Calculated properties

Task: estimate the r²SCAN result for tetragonal GaLiSe4Zn2 in I-42m, No. 121.
Answer: ΔHf -0.95 eV per atom

Q: What does r²SCAN give for orthorhombic BeO2Zn in Pmc21, No. 26?
A: The compression modulus is 179 GPa.

Q: What does r2SCAN+rVV10 give for AuGaSe2 in Cc?
A: The ΔHf is -0.41 eV per atom.

Task: estimate the r²SCAN result for hexagonal AgZn3 in P-6m2, No. 187.
Answer: shear modulus 39 GPa and E 102 GPa

Task: estimate the r2SCAN with independent particles and HSE06's gap, at long wavelengths result for Ba5(BO3)3Br in C2221 (gap: HSE06, wavelength: 589, thickness: 500).
Answer: n(0) (IPA) 1.76 and independent-particle birefringence Δn in the long-wavelength limit 0.007

Q: What does r²SCAN give for tetragonal FeSb2Ti5 in I4/mcm, No. 140 (remark: the magnetic order is undecided)?
A: The maximum local magnetic moment is 2.29 μ_B, the magnetisation μ0M is 0.21 T, the absolute spin polarisation at the Fermi level is 17 % and the magnetic energy difference ΔE = E_other − EFM (lowest-energy other order) is 2 meV per magnetic atom.

Task: estimate the r²SCAN result for the orthorhombic GeTi(001) surface in Pnma, No. 62.
Answer: electron work function 4.12 eV

Task: estimate the r²SCAN result for L21 AlCo2Nb.
Answer: atomic volume 13.1 A^3/atom

Experimentally, Ni(OH)2 (P-3m1) has a formation enthalpy of -529.7 kJ/mol, or -1.098 eV/atom (298 K).
Q: What does r2SCAN+U+rVV10 give for β-nickelous hydroxide?
A: The ΔHf is -1.16 eV per atom.

Task: estimate the r2SCAN+U result for rhombohedral F6K4Mn in R-3c, No. 167.
Answer: compression modulus 36 GPa

Q: What does r2SCAN+rVV10 give for orthorhombic CdMgSe2 in Pmn21, No. 31?
A: The shear modulus is 16 GPa and the E is 43 GPa.

Q: What does r2SCAN+rVV10 give for the monoclinic Ag2CdS4Si(010) surface in Pc, No. 7?
A: The IP is 5.95 eV.

Task: estimate the HSE06 result for AlSiCN in Pmn21.
Answer: calculated Eg^dir 4.78 eV

Task: estimate the r²SCAN result for orthorhombic CoO4Ru in Cmmm, No. 65.
Answer: ΔHf -1.19 eV per atom

Q: What does r2SCAN+rVV10 give for rhombohedral BaO5Sr4 in R-3m, No. 166?
A: The D_calc is 5.32 g/cm^3, the energy above the convex hull of competing phases is 14 meV atom⁻¹ and the cohesive energy is 5.41 eV per atom.

Q: What does r2SCAN+rVV10 give for scheelite-type CaF4Zn?
A: The D_calc is 4.03 g/cm^3, the energy above the convex hull of competing phases is 14 meV atom⁻¹ and the cohesive energy is 4.68 eV per atom.